| Crystal | Case | Functional | Remark | Result |
|---|---|---|---|---|
| reaction Ru(Me-amd)2(CO)2* → Ru(Me-amd)2(CO)* + CO* on Ru/Si-terminated CsCl-type RuSi(110) | Me-amd: N,N'-dimethylacetamidinate | RPBE//rev-vdW-DF2 | no saddle, as the path falls straight to the products; the reactant is unbound in this method, so this means little | barrier along the proposed path, relative to the adsorbed reactant 1.27 eV |
| the reaction O3* → O2* + O* on Ru(0001) precovered with 9.8 O per nm² | 1.02 nm² cell | optB88-vdW//rev-vdW-DF2 | the same calculation in rev-vdW-DF2 missed its lab check on clean surfaces' barriers; an adsorbed state may be short-lived; it may split as it lands; no saddle was found on the path | barrier along the proposed path, relative to the adsorbed reactant 0.00 eV |
| SiH2CH2CHCH2* → CH2CHCH2* + SiH2* on Si-terminated NiSi2(111) | - | rev-vdW-DF2 | this method missed its lab check; no saddle, as the path falls straight to the products | barrier along the proposed path, relative to the adsorbed reactant 0.96 eV |
| the reaction CO2* → CO* + O* on Mo(110) precovered with 7.1 CO per nm² | 1.12 nm² cell | r²SCAN+rVV10//rev-vdW-DF2 | the same calculation in rev-vdW-DF2 missed its lab check on clean surfaces' barriers; no saddle, as the path falls straight to the products | barrier along the proposed path, relative to the adsorbed reactant 0.13 eV; proposed-path E_max relative to infinitely separated product adsorbates 1.78 eV |
| the reaction Mo(N(CH3)2)2* → Mo(N(CH3)2)* + N(CH3)2* on Si-terminated tetragonal MoSi2(112) | - | rev-vdW-DF2 | this method missed its lab check; no saddle was found on the path | barrier along the proposed path, relative to the adsorbed reactant 0.89 eV |
| reaction Rh(CH2CHCHCH2)(Cp)* → Rh(CH2CHCHCH2)* + (Cp)* on Rh(211) | - | rev-vdW-DF2 | this method missed its lab check; no saddle, and the path may rise further | barrier along the proposed path, relative to the adsorbed reactant 0.13 eV; maximum energy along the proposed reaction path, relative to the gas-phase reactant -3.71 eV |
| AlBr2Cl_ads → AlBr2_ads + Cl_ads on aluminum-terminated Al3Ta(110) | - | RPBE//rev-vdW-DF2 | no saddle was found on the path | barrier along the proposed path, relative to the adsorbed reactant 0.31 eV; maximum energy along the proposed reaction path, relative to the gas-phase reactant -1.17 eV |
| the reaction AlH(CH3)* → Al(CH3)* + H* on Al-terminated γ-TiAl(110) | - | rev-vdW-DF2 | this method missed its lab check; no saddle, as the path falls straight to the products | barrier along the proposed path, relative to the adsorbed reactant 0.03 eV |
| conversion of adsorbed Ti(NH)Cl4 to adsorbed Ti(HCl)NCl3 on the N/Ti-terminated TiN(100) surface | - | RPBE//rev-vdW-DF2 | no saddle was found on the path | barrier along the proposed path, relative to the adsorbed reactant 1.33 eV |
| dissociation of adsorbed BHOC(CH3)(CHC(CH3)(O)) into adsorbed BOC(CH3)(CHC(CH3)(O)) and an adsorbed H atom on the (111) surface of Ir | - | r²SCAN+rVV10//rev-vdW-DF2 | the same calculation in rev-vdW-DF2 missed its lab check; no saddle, as the path falls straight to the products | barrier along the proposed path, relative to the adsorbed reactant 0.05 eV |
| the reaction Ti(CH3CH(CH3)O)3* → Ti(CH3CH(CH3)O)2* + CH3CH(CH3)O* on Si-terminated C54-TiSi2(111) | - | RPBE//rev-vdW-DF2 | no saddle was found on the path | barrier along the proposed path, relative to the adsorbed reactant 1.28 eV |
| reaction Sc(C2H4)Cp2* → ScCp2* + C2H4* on Al/Sc-terminated Al3Sc(111) | - | r²SCAN+rVV10//rev-vdW-DF2 | the same calculation in rev-vdW-DF2 missed its lab check; an earlier saddle may be higher; no saddle was found on the path | barrier along the proposed path, relative to the adsorbed reactant 0.16 eV |
| reaction Al(CH3CH(CH2)CH3)(CH2CHCH2)* → Al(CH3CH(CH2)CH3)* + CH2CHCH2* on Al/Ni-terminated NiAl(110) | - | RPBE//rev-vdW-DF2 | no saddle was found on the path | barrier along the proposed path, relative to the adsorbed reactant 0.38 eV |
| Zn(C2H5)F* → Zn(C2H5)* + F* on W(110) | - | RPBE//rev-vdW-DF2 | an adsorbate has partly split; no saddle, as the path falls straight to the products | barrier along the proposed path, relative to the adsorbed reactant 0.01 eV |
| reaction Ta((CH3)3CN)* → Ta* + (CH3)3CN* on N-terminated ε-TaN(10-11) | - | optB88-vdW//rev-vdW-DF2 | the same calculation in rev-vdW-DF2 missed its lab check; no saddle, and the path may rise further | barrier along the proposed path, relative to the adsorbed reactant 1.09 eV |
| reaction Al(EtCp)I* → Al(EtCp)* + I* on Al/Ir-terminated IrAl(110) | - | r²SCAN+rVV10//rev-vdW-DF2 | the same calculation in rev-vdW-DF2 missed its lab check; the barrier may be far too high, as the path may not begin at the reactant's lowest pose; no saddle, as the path falls straight to the products | barrier along the proposed path, relative to the adsorbed reactant 0.67 eV |